## fluorinated bixbyite Y2O3(111) slab with 3.1 bridge-site F atoms per nm² of surface, surface Y atom (bonded to 5 O; 1.1 Å below the surface's top heavy atom; one of 3 alike)
HSE06 ΔSCF on r²SCAN+rVV10 geometries results
remark: its lab check passed, but had no case like this; less sure for a transition metal in a compound
binding energy offset of the yttrium 3d5/2 photoemission peak from the substrate's own peak: 0.06 eV